Simulation summary

| Crystal | System | Theory | Remark | Result |
|---|---|---|---|---|
| amorphous Al2O3 film surface with an areal OH density of 7.2/nm² | reaction OH* + pyrrole → NC4H4* + H2O, 1.11 nm² surface unit cell | optB88-vdW//r2SCAN+rVV10 | r2SCAN+rVV10 missed its lab check on barriers; one patch of a glass that a learned potential made; other bonds change too; the slab has a lower form | apparent activation energy relative to the separated reactants 0.07 eV |
| amorphous HfO2 film surface with an areal OH density of 6.7/nm² | reaction MoO2Cl2 → MoO2Cl* + Cl* at a full inhibitor layer of ethanol (bound by EtOH + OH* → C2H5O* + H2O; 5.9 per nm²), 1.19 nm² surface unit cell | optB88-vdW//r2SCAN+rVV10 | not checked against measurements; one patch of a glass that a learned potential made | apparent activation energy relative to the separated reactants 0.59 eV; Ea from the adsorbed state 1.28 eV; transition-state destabilization by the inhibitor (positive if raised), inhibited minus uninhibited surface at their respective best sites 2.11 eV; ΔE, separated reactants → adsorbed products 0.49 eV |
| bare Cu(111) | reaction [C8H20NSi]* + Hf(NMe2)4 → NMe2* + [C8H20NSi]Hf(NMe2)3* (Hf(NMe2)4 = tetrakis(dimethylamido)hafnium) at a full inhibitor layer of butyl(dimethylamino)dimethylsilane (bound by SiMe2(nBu)(NMe2) → SiC8H20N* + ½ H2; 1.3 per nm²), 1.48 nm² cell | rev-vdW-DF2//r2SCAN+rVV10 | not checked against measurements; from a constrained structure, not a true saddle | apparent activation energy relative to the separated reactants 1.41 eV; Ea from the adsorbed state 2.16 eV |
| clean TiN(100) surface | reaction Mo(NtBu)2(NMe2)2 → Mo(NtBu)2(NMe2)* + NMe2* (Mo(NtBu)2(NMe2)2 = bis(tert-butylimido)bis(dimethylamido)molybdenum) at a full inhibitor layer of butanal (bound by butanal → C4H7O* + ½ H2; 5.6 per nm²), less one molecule per cell,, 1.78 nm² surface unit cell | rev-vdW-DF2//r2SCAN+rVV10 | not checked against measurements; an unconfirmed saddle | apparent activation energy relative to the separated reactants 1.85 eV; Ea from the adsorbed state 2.50 eV; transition-state destabilization by the inhibitor (positive if raised), inhibited minus uninhibited surface at their respective best sites 4.02 eV |
| amorphous SiO2 film surface with an areal OH density of 4.1/nm² | reaction O-H* + MoO2Cl2 → O-MoO2Cl* + HCl at a full inhibitor layer of (diethylamino)trimethylsilane (bound by SiMe3(NEt2) + H* → SiC3H9* + C4H11N; 2.8 per nm²), less one molecule per cell,, 1.45 nm² surface unit cell | rev-vdW-DF2//r2SCAN+rVV10 | not checked against measurements; one patch of a glass that a learned potential made; the slab has a lower form | apparent activation energy relative to the separated reactants 0.34 eV; Ea from the adsorbed state 0.75 eV; ΔE, separated reactants → adsorbed products -0.18 eV; energy of the separated products relative to the separated reactants 0.19 eV |
| non-crystalline Si3N4 with 4.3 surface NH2 and 4.3 surface NH per square nanometer | reaction Mo(CO)6 → Mo(CO)5* + CO at a full inhibitor layer of acetic acid (bound by AcOH + NH2* → C2H3O2* + NH3; 4.3 per nm²), 1.16 nm² surface unit cell | ωB97M-V//r2SCAN+rVV10 | not checked against measurements; its edge-sharing tetrahedra may be unusually reactive; one patch of a glass that a learned potential made; the slab has a lower form | apparent activation energy relative to the separated reactants 1.12 eV; Ea from the adsorbed state 1.80 eV; transition-state destabilization by the inhibitor (positive if raised), inhibited minus uninhibited surface at their respective best sites 0.55 eV; ΔE, separated reactants → adsorbed products 0.45 eV; energy of the separated products relative to the separated reactants 0.63 eV |
| bare Ru(0001) | reaction RuO4 → RuO3* + O* at a full inhibitor layer of ethanethiol (bound by EtSH → C2H5S* + ½ H2; 6.3 per nm²), 1.57 nm² cell | rev-vdW-DF2//r2SCAN+rVV10 | not checked against measurements; the inhibitors move aside, over an unknown barrier; the top may be a constrained point on the way into the layer | apparent activation energy relative to the separated reactants 0.03 eV; transition-state destabilization by the inhibitor (positive if raised), inhibited minus uninhibited surface at their respective best sites 4.57 eV |
| non-crystalline RuO2 skin on Ru(0001) carrying 3.8 OH groups per nm² (native oxide of ruthenium, modelled) | reaction O-H* + RuO4 → O-RuO3(OH)*, 1.57 nm² surface unit cell | rev-vdW-DF2//r2SCAN+rVV10 | r2SCAN+rVV10 missed its lab check on barriers; its electronic state is in doubt; one patch of a glass that a learned potential made | apparent activation energy relative to the separated reactants -1.02 eV |